First-principles data

Compound & Symmetry & Case & Method & Remark & Result & measured \\
\hline
titanium monosilicide & - & film with its surfaces parallel to the (100) planes, about 11 Å thick, with Hf for the outermost Ti & PBE & - & computed band gap 0.0 eV & - \\
NbMoV2S8 & Pmmm & - & PBE & - & computed band gap 0.0 eV & - \\
elemental silver & - & substitutional zinc atom, 1 in 27 & LDA & doubtful & substitution energy 0.0 eV & - \\
Y$_2$ScAlN$_4$ & R$\bar{3}$m, rhombohedral & oxygen substitutional on nitrogen (next to 3 Al and 3 Y), 1 in 16 & PBE & - & computed widest gap near the Fermi level 0.227 eV; computed gap between filled and empty levels 0.000 eV & - \\
Sn$_2$SSe & Pmn2$_1$, orthorhombic & - & PBEsol & doubtful: it includes the strain energy of another functional's geometry & formation energy -0.5 eV per atom & - \\
HfZr2N3 & P-3m1 & - & PBEsol & - & lattice constant a 3.203 Å; lattice constant c 7.866 Å & - \\
W$_3$MoSe$_4$Te$_4$ & P3m1, trigonal & neutral vacant selenium site (site 1 of 4), 36-atom cell & HSE06@PBE & - & computed widest gap near the Fermi level 0.663 eV; computed gap between filled and empty levels 0.663 eV & - \\
RuNiGeSi & P2$_1$, monoclinic & - & r²SCAN & - & volume 13 Å³ per atom & - \\
beta-tin silicon (001) surface & I4$_1$/amd, tetragonal & 22.4 Å film & SCC-DFTB (tight binding) & - & density of states within about 0.2 eV of the Fermi level 0.393 states/eV per atom & - \\
CaCdPb (10$\bar{1}$0) surface & P$\bar{6}$2m, hexagonal & 13.3 Å film & PBE & doubtful: it includes the strain energy of another functional's geometry & surface energy 0.7 J/m² & - \\
beta-gallium(II) selenide & - & free-standing 2D crystal, 2 layers & r2SCAN+D3(BJ) & - & electron affinity 3.6 eV & GaSe (phase not stated): electron affinity 3.35 eV \\
K$_2$ClBr (11$\bar{2}$0) surface & R$\bar{3}$m, rhombohedral & 6.8 Å film & PBE & - & ionization energy 5.5 eV & - \\
Ge2BiSbTe5 & Cm & - & PBEsol & - & lattice constant a 13.43 Å; lattice constant b 6.048 Å; lattice constant c 9.500 Å; density 6.745 g/cm³; mean distance to the nearest neighbour 2.861 Å; β of the conventional cell 134.7 ° & - \\
B2 IrGa & - & neutral interstitial carbon atom, 32-atom cell, Ir-rich & PET-OMat-S (machine-learned potential) & doubtful & formation energy 4.3 eV & - \\
lithium osmate (11$\bar{2}$0) surface & R$\bar{3}$c, rhombohedral & 10.2 Å film & PBEsol & - & work function 5.2 eV & - \\
Ga$_2$AlNP$_2$ (11$\bar{2}$0) surface & P3m1, trigonal & 7.3 Å film & PBEsol & - & electron affinity 4.2 eV & - \\